DFT results

CaO4H4(O2) (P-1) by DFT-r2SCAN -> magnetic moment 0.00 μB per atom
NiPd3S4 (P4_2/m) by DFT-r2SCAN -> volume 16.7 Å³ per atom
RbTaNiAs2 (I-4m2) by r²SCAN+rVV10 -> density 6.90 g/cm³, energy above competing phases -17 meV/atom, cohesive energy 4.60 eV/atom
ThMnSi (P4/nmm) by DFT-r2SCAN -> formation energy -0.56 eV per atom
BaCuB2O5 (Pmmm) by DFT-r2SCAN -> largest atomic moment 0.62 μB, magnetisation 0.00 T, lead of parallel spins over the best other order -19 meV per magnetic atom
MgPb5 (I4/mcm) by DFT-r2SCAN -> formation energy 0.02 eV per atom
RbAuBr3Cl (C2) by r²SCAN+rVV10 -> theoretical band gap 1.67 eV
YZr4Pb3Se (Cmcm) by DFT-r2SCAN -> density 9.18 g/cm³, energy above competing phases 7 meV/atom, cohesive energy 4.96 eV/atom, states at Fermi level 0.48 per eV per atom